* Ca3PdIn3Ge2 in P-62m, (10-10) surface, 12.6 Å film: r²SCAN+SOC (remark: doubtful: it includes the strain energy of another functional's geometry) surface energy γ 0.9 J m-2
* Co$_4$PtNi$_8$ in C2/m, (100) surface, 7.8 Å film: DFT (PBEsol) surface energy γ 2.8 J m-2
* pyrite-type GeN$_2$, silicon substitutional on nitrogen, 1 in 16: mBEEF (remark: doubtful: it includes the strain energy of another functional's geometry) ΔE$_{sub}$ 3.8 eV
* ordered In$_{0.5}$Ga$_{0.5}$S$_{0.5}$Se$_{0.5}$ in P3m1, ultrathin sheet, 2 layers: HSE06+D3 theoretical bandgap 2.0 eV
* Mn2CoPtNi8 in P2/m: hybrid DFT (HSE06) density of states N(E) averaged over approximately E$_F$ ± 0.4 eV 0.238 states/eV per atom, spin polarisation in the vicinity of the Fermi level -14.20 %, maximum site-projected spin moment 4.020 μ_B
* Mn3CuFe6Al6 in C2: DFT (PBEsol) (remark: doubtful) average volume per atom 11 Å^3/atom
* ilmenite-type CuVO$_3$ in R$\bar{3}$: DSH theoretical largest gap near E$_F$ 1.639 eV, theoretical energy gap between occupied and unoccupied states 1.639 eV
* TiW$_3$ in R$\bar{3}$m, (0001) surface, 3.7 Å film: hybrid DFT (HSE06) (remark: doubtful: it includes the strain energy of another functional's geometry) surface energy γ 3.3 J m-2